Computed values

Calculations on a (001) slab of Nb3Mo4 (C2/m) (7.1 Å thick film) with r²SCAN+rVV10 yield a density of states within about 0.2 eV of the Fermi level of 0.978 states/eV per atom.
Calculations on I replacing Se (site 2 of 2) in Cd3S2Se (P3m1) (substituted fraction x = 1/6) with PBE+D3(BJ) yield a calculated widest gap near the Fermi level of 0.654 eV and a calculated gap between filled and empty levels of 0.000 eV.